Simulation summary

Compound; Symmetry; System; experimental value; Functional; Remark; Result
Cs2KYCl6; Fm-3m; -; a = 11.128 Å (elpasolite (cubic K2NaAlF6 type), powder X-ray diffraction); PBEsol; -; "crystallographic density Dx 2.958 g/cm^3; ⟨dNN⟩ 2.899 Å; unit cell dimension a 11.09 Å; average nearest-neighbor distance at the 6-coordinate Y site 2.601 Å"
fcc Ni; -; -; C11 250.8 GPa (single crystal, 298 K); PBEsol; doubtful; C11 323.4 GPa
ZrRu3B2; P6/mmm; -; -; optB88-vdW; -; density of states within about 0.2 eV of the Fermi energy 0.836 states/eV per atom
cuprite Cu2O; -; -; band gap 2.17 eV (300 K, direct); GW (G0W0 from PBE); -; calculated bandgap 1.3 eV
ordered Cd0.5Zn0.5Te; P3m1; (0001)-plane biaxial strain: -2.4%; -; PBE; -; "unit cell dimension a 4.401 Å; c-axis lattice parameter 7.567 Å; crystallographic density Dx 5.666 g/cm^3; ⟨dNN⟩ 2.708 Å; shortest center-to-vertex distance in the Te coordination polyhedron 2.672 Å; maximum first-shell Te–neighbour separation r_max 2.843 Å"
FeNi2; Cmcm; -; -; EAM (force field); -; bulk elastic modulus 253 GPa
Ca2ZnN2; I4/mmm; +0.8% biaxial strain in the (001) plane; -; GLLB-SC; doubtful; electron effective mass 1.42 m_0
MoReTe4; P-6m2; external pressure of 4.5 GPa; -; LDA (VWN); -; "density of states within about 0.2 eV of the Fermi energy 0.561 states/eV per atom; largest single-site spin moment (m_max) 0.000 μB"